| Formula | Space group | Case | Functional | Remark | Result |
|---|---|---|---|---|---|
| c-BAs | - | iron dopant on a boron site (FeB), BTE-RTA, T = 300 K, q = +1, n_def = 1e20 cm⁻³, carrier-phonon scattering not included | PBEsol (partly with r²SCAN force constants) + T-matrix and Boltzmann transport | the same calculation in r2SCAN missed its lab check on dopants that give free carriers; from a small supercell, whose images affect the defect strongly | phonon frequency f_50 at 50% of the accumulated κ_ph 3.6 THz; phonon mean-free-path threshold below which 50% of heat conduction occurs 220 nm |
| Ru(cod)(CO)3 adsorbed on Ru(0001) | - | cod: 1,5-cyclooctadiene | detailed balance with unit sticking on rev-vdW-DF2 | this method missed its lab check on binding energies; a ligand is bound by another atom than usual | log10 of the desorption rate constant in s⁻¹ at 200 °C -23.3; log10 of the desorption rate constant in s⁻¹ at 300 °C -15.6; log10 of the desorption rate constant in s⁻¹ at 400 °C -10.3 |
| non-crystalline In2O3 | - | O atom (bonded to 4 In; 2.54 Å from the defect) at interstitial H (charge -1; as H on metal; nearest metals In at 1.9 Å, In at 1.9 Å, In at 2.7 Å, In at 2.7 Å and In at 3.4 Å) | HSE06 on r²SCAN geometries | such values missed their lab check; a learned potential made the glass; usually not the lowest form at this charge; includes a lasting rearrangement of the glass | ¹⁷O QCC (C_Q) -2.35 MHz |
| an extra Na atom in amorphous Si2N2O | - | charge +1, mean over cells | DFT-r2SCAN | a learned potential made the glass | Bader charge of Na at the transition state of migration 0.86 e; total magnetization at the diffusion saddle point 0 Bohr magnetons; d_NN(Na) at the migration transition state 2.10 Å; network deformation energy of the glass in the activated state of the diffusion hop 1.07 eV |
| Al diffusion along the coincidence interface of Cu(111) with Ta-terminated WC-type TaN(0001) | - | domain-matched at 4:3 surface unit cells, 30° twist, TaN carrying strains of -0.6% and -0.6% | DFT-PBEsol | the same calculation in r2SCAN missed its lab check; an idealized interface | energy of substitutional Al above the most favourable Al configuration there 0.00 eV; relative stability of the Al_Cu–V_Cu pair (energy above the most stable Al state there) 0.68 eV; excess energy of interstitial or interstitialcy Al over the most favorable Al state there 0.91 eV |
| gaseous pyrazine | - | - | ωB97M-V//ωB97X-D3(BJ) | more diffuse functions might bind the anion more; the ion is at best metastable | weight of N-centered 2p orbitals in the relaxed anion's excess-electron orbital 60 %; weight of C-centered 2p orbitals in the relaxed anion's excess-electron orbital 36 %; RMS radius of the excess-electron orbital in the relaxed anion 1.9 Å |
| Rh | Fm-3m, cubic | isolated 1.33 nm thick (100) slab, number of atomic layers N = 7 | DFT-r2SCAN | this method missed its lab check on elements' work functions | work function Φ 5.08 eV |
| pristine RuAl (110) facet | - | C atom (in C4F3; bonded to 2 F and C) of reacted hexafluorobutadiene (split into 3 × F (on Al and Ru) and C4F3 (on Al and Ru)), at a coverage of 1.00/nm² | r²SCAN ΔSCF on r²SCAN+rVV10 geometries | not checked against measurements; other products may be lower | C 1s binding energy shift with respect to C bound to 2 F and another C in gaseous C4F6 (adsorbate-free surface's work function added) -3.28 eV; carbon 1s binding energy shift excluding final-state relaxation (measured from C with 2 F and one C as bonded neighbours in C4F6 vapour, aligned to the vacuum level by adding the adsorbate-free work function) 0.02 eV; core-hole screening contribution to the C 1s XPS shift from C coordinated to 2 F and C in C4F6 vapor with the pre-adsorption surface work function added -3.30 eV |
| vapor-phase GeF2(NH2)2 splitting into neutral GeF2(NH2) and NH2 fragments | - | - | PBE0-D3(BJ)//ωB97X-D3(BJ) | not checked against measurements | bond strength (BDE, 0 K) 3.67 eV |
| ordered Ga0.125Al0.875N | Cm, monoclinic | tungsten dopant on an aluminum site (WAl), atomically ordered alloy, substitution at the 4b Wyckoff site, 4 neighbouring N atoms, average site–N distance 1.89 Å | DFT-HSE06 | - | most positive thermodynamically stable charge state 3 e |
| amorphous HfO2 surface at a coverage of 6.7 F atoms per nm² | - | surface Hf atom (bonded to F and 5 O, and to O of the adsorbate; 3.3 Å below the adsorbate-free surface's top heavy atom) beside reacted acetic acid (split into C2H3O2 (on Hf) and H (on O)), at a coverage of 0.84/nm² | HSE06 ΔSCF on r²SCAN+rVV10 geometries | its lab check passed, but had no case like this; one small patch, and a learned potential made the glass; the surface is metastable, as it has a lower form; its calibration, in a metal, may not carry over; other products may be lower; less sure for a transition metal in a compound | Hf 4f7/2 XPS binding energy referred to the vacuum level of the surface before adsorption and calibrated to a single measured peak 22.19 eV |
| gas-phase reaction Al(CH3)2Cl + H2O2 → Al(CH3)2(OOH) + HCl | - | - | PW6B95-D3(BJ)//ωB97X-D3(BJ) | - | enthalpy of reaction at 298 K 16.9 kJ/mol |